First-principles data

Bi₂CaBa₃ (P4/mmm, no. 123) by r2SCAN meta-GGA => density 5.69 g/cm³, cohesive energy 3.14 eV/atom, states at Fermi level 0.24 per eV per atom
Be₄PtLa (P-6m2, no. 187) by r2SCAN meta-GGA => bulk modulus 104 GPa
HfPaTe₄ (P2/m, no. 10) by r2SCAN+rVV10 (remark: the magnetic order is undecided) => net moment 0.17 μB per atom
VTl₂KO₄ (P-1, no. 2) by r2SCAN+rVV10 => shear modulus 7 GPa, Young's modulus 20 GPa